RPBE//rev-vdW-DF2 gives the reaction RhCl(PF3)2* → RhCl(PF3)* + PF3* on Rh(211) (remark: this method puts whole depositions too far uphill; a bond is so stretched that an adsorbate may be little more than its pieces) a reaction energy with each species adsorbed separately of -0.90 eV. rev-vdW-DF2 predicts that the reaction Ir(EtCp)* + O* → Ir(cyclo[C(CH2CH2)CHCHCHCH])* + OH* on Ir(100) (remark: this method puts whole depositions too far uphill; an adsorbate's ring lies on the surface, and has nearly left its metal) has a reaction energy with each species adsorbed separately of -0.53 eV.